At the harmonic transition-state theory on r2SCAN+rVV10//rev-vdW-DF2 level, the reaction Ru(EtCp)2* + O* → Ru(EtCp)* + cyclo[C(CH2CH3)(O)CHCHCHCH]* on Ru(0001) precovered with 7.5 O per nm² (1.59 nm² cell) (remark: the same calculation in rev-vdW-DF2 missed its lab check on clean surfaces' barriers; the path may rise further; only an estimate, as no saddle converged; may be too fast, as any rise to the separated fragments isn't counted) shows a log10(kf/s⁻¹) at 200 °C, per site at unit coverages of -1.7, a log10(kf/s⁻¹) at 300 °C, per site at unit coverages of 0.8 and a log10(kf/s⁻¹) at 400 °C, per site at unit coverages of 2.6. According to harmonic transition-state theory on r2SCAN+rVV10//rev-vdW-DF2, the dissociation of adsorbed SiBr3CH3 into adsorbed SiBr2CH3 and Br on Mo/Si-terminated tetragonal MoSi2(110) (remark: the same calculation in rev-vdW-DF2 missed its lab check on barriers; further bonds break past the saddle) has a 200 °C forward rate constant, log10(k/s⁻¹) of 9.0, a 300 °C forward rate constant, log10(k/s⁻¹) of 9.7, a 400 °C forward rate constant, log10(k/s⁻¹) of 10.1, a log10(k_rev/s⁻¹) at 300 °C, per site at unit coverages of 5.0 and a log10 of the reaction probability per gas-surface collision at 300 °C of 0.0. According to harmonic transition-state theory on r2SCAN+rVV10//rev-vdW-DF2, the reaction Ru(tmm)(CO)3* → Ru(tmm)(CO)2* + CO* on Al-terminated RuAl(100) precovered with 16.1 H per nm² (1.61 nm² cell, tmm: trimethylenemethane) (remark: the same calculation in rev-vdW-DF2 missed its lab check on clean surfaces' barriers; may be too fast, as any rise to the separated fragments isn't counted) has a 200 °C forward rate constant, log10(k/s⁻¹) of 4.1, a 300 °C forward rate constant, log10(k/s⁻¹) of 5.5, a 400 °C forward rate constant, log10(k/s⁻¹) of 6.5 and a decadic logarithm of the reactive sticking coefficient at 300 °C in the absence of blocking by the layer of 0.0. At the harmonic transition-state theory on RPBE//rev-vdW-DF2 level, the reaction CH4* → CH3* + H* on Al-terminated γ-TiAl(110) precovered with 4.4 Al(CH3) per nm² (1.37 nm² cell) (remark: the reactant is unbound in this method, so this means little) shows a 200 °C forward rate constant, log10(k/s⁻¹) of -9.8, a 300 °C forward rate constant, log10(k/s⁻¹) of -6.3 and a 400 °C forward rate constant, log10(k/s⁻¹) of -3.8.